First-principles data

Crystal  Space group  Method  Result
Sr-Rh-Sn compound Sr3Rh4Sn4  I-43m  DFT (r2SCAN)  energy of formation -0.70 eV/atom
Ra2HIO6  Cm  DFT (r2SCAN)  volume 15.8 Å³/atom
platinum fluoride PtF4  Fdd2  DFT (r2SCAN)  hole mass (along b) 9.5 m_e; hole mass (along a) 13 m_e; hole mass (along c) 15 m_e
As1 Br6 Cs2 Li1  Fm-3m  r2SCAN+rVV10  mean electron mass 0.49 m_e